Simulation summary

T-phase (P42/nmc) HfO2 (110) film with 6 layers of metal ions and vacuum on both sides, indexed in a 3.6 × 3.6 × 5.2 Å basis, double-sided replacement of oxygen with NH, 1 per side per 26 Å² cell
functional: r²SCAN on r²SCAN+rVV10 geometries
remark: not checked against measurements; the film left that phase as it relaxed, and what it became depends on the search; the bare film was held to its symmetry
reaction energy relative to the bare film per O replaced by NH, with NH3 consumed and H2O released (negative if favorable): 0.103 eV

Pca2_1 Hf0.5Zr0.5O2 (001) slab in vacuum (6 cation layers), polar axis c, Hf and Zr in alternate planes, with 1 × (O added as a peroxide) on each face per 26 Å² cell, faces named by its polarization as cut
functional: one-shot HSE06 on r²SCAN+rVV10 orbitals and geometries
remark: not checked against measurements; the film left that phase as it relaxed, and what it became depends on the search; rough, as the bare film leaves this phase
chemisorption energy per O from O2 as a peroxo species on the bare film (negative when favoured): 0.134 eV

Pca2_1 ZrO2 (001) slab in vacuum (3 cation layers), polar axis ∥ c, H2O adsorbed on both sides (2 per side per 27 Å² cell), the positive side losing 1 H⁺ per cell to the negative side
functional: HSE06 on r²SCAN+rVV10 geometries
remark: not checked against measurements; rough, as the bare film leaves this phase
energy change per cell on H2O uptake, relative to the bare film (negative if favourable): -4.552 eV

free-standing (0001) film of 4 cation layers cut from hexagonal (P-3m1) La2O3, 3.9 × 3.9 × 6.1 Å cell setting, 2×2 lateral supercell, uptake of 5 H2O per 53 Å² of each surface
functional: r²SCAN+rVV10
remark: this method missed its lab check; the film left that phase as it relaxed, and what it became depends on the search; the phase may yet survive in DFT
adsorption energy per H2O relative to the bare film (negative if favorable): -1.359 eV